{"compound": "4H-SiC", "space_group": "P63mc", "system": "Mg on Si's site next to interstitial F, in its lowest form at each charge", "method": "HSE", "remark": "not checked against measurements", "hydrostatic strain-induced shift in formation energy for charge state q = 0 at ΔV/V = -1.5% [meV]": 336, "hydrostatic strain-induced shift in formation energy for charge state q = 0 at ΔV/V = +1.5% [meV]": -330, "change in defect formation energy at -2% biaxial strain in the (001) plane for charge state 0 [meV]": 637, "change in defect formation energy at +2% biaxial strain in the (001) plane for charge state 0 [meV]": -666, "change in defect formation energy at -1% strain under uniaxial stress along [100] for charge state 0, most favorable orientation [meV]": 111, "change in defect formation energy at +1% strain under uniaxial stress along [100] for charge state 0, most favorable orientation [meV]": -154}
{"compound": "monoclinic HfO2", "space_group": "P21/c", "system": "La on Hf's site next to W on Hf's site, in its lowest form at each charge", "method": "HSE", "remark": "the supercell may bias an open shell's anisotropy; not checked against measurements", "hydrostatic strain-induced shift in formation energy for charge state q = 0 at ΔV/V = -1.5% [meV]": 162, "hydrostatic strain-induced shift in formation energy for charge state q = 0 at ΔV/V = +1.5% [meV]": -182, "change in defect formation energy at +2% biaxial strain in the (001) plane for charge state 0 [meV]": -349, "formation energy relative to the unstrained crystal at -1% strain under [100] uniaxial stress, defect charge 0 [meV]": 58, "formation energy relative to the unstrained crystal at +1% strain under [100] uniaxial stress, defect charge 0 [meV]": -66}